First-principles data

crystal  system  functional  remark  result
mono-H-terminated Si(100)-(2×1) (one H bonded to each dimer atom)  etch step H2O2(g) → H2O (near the surface, with no covalent bond to it) + O (on its neighbour Si and a further Si), with the surface's Si-Si parted (the first reaction of H2O2 near the Ge-Si back bond of (*Si)2(*SiH)GeH; Ge in place of the reacting Si atom), 1.18 nm² supercell  transition-state theory on HSE06-D3(BJ)//r2SCAN+rVV10  r2SCAN+rVV10 missed its lab check on barriers; another bond may react more easily  log10 of the rate in s⁻¹ at which a free site reacts over the barrier with the gas at 1 Torr, 25 °C -13.5; log10 of the rate in s⁻¹ at which a free site reacts over the barrier with the gas at 1 Torr, 250 °C -6.8; log10 of the rate in s⁻¹ at which a free site reacts over the barrier with the gas at 1 Torr, 600 °C -2.9; log10 k_ads→TS (s⁻¹) at 25 °C, adsorbed state as reactant -7.2; log10 k_ads→TS (s⁻¹) at 250 °C, adsorbed state as reactant 1.0
α-quartz SiO2(0001) with 9.7 F per nm²  etch step (*O)2SiF2 + CHF3(g) → (*O)SiF3 + *OCHF2 (CHF3 breaking the Si-O back bond), 1.44 nm² cell  transition-state theory on RPBE//r2SCAN+rVV10  r2SCAN+rVV10 missed its lab check on barriers  log base 10 of the number of barrier crossings per second per open site from the gas at 25 °C and 1 Torr -62.3; log base 10 of the number of barrier crossings per second per open site from the gas at 250 °C and 1 Torr -35.2; log base 10 of the number of barrier crossings per second per open site from the gas at 600 °C and 1 Torr -20.6
otherwise H-passivated Si(001)-2×1 surface  reaction PH3(g) → PH2* + H* (dissociative adsorption; PH2 goes to the Si atom and H to the Ge atom) at the two atoms of one dimer (bare Si and bare Ge), 2.36 nm² supercell  transition-state theory on RPBE//r2SCAN+rVV10  r2SCAN+rVV10 missed its lab check on barriers  decadic logarithm of the rate per available site in 1/s, from the gas phase over the barrier, at 1 Torr and 400 °C 1.2; decadic logarithm of the rate per available site in 1/s, from the gas phase over the barrier, at 1 Torr and 600 °C 1.5; decadic logarithm of the rate per available site in 1/s, from the gas phase over the barrier, at 1 Torr and 800 °C 1.7; decadic logarithm of the rate per available site in 1/s, from the gas phase over the barrier, at 1 Torr and 1000 °C 1.9; log10 k_ads→TS (k in s⁻¹) at 400 °C 7.6; log10 k_ads→TS (k in s⁻¹) at 600 °C 8.7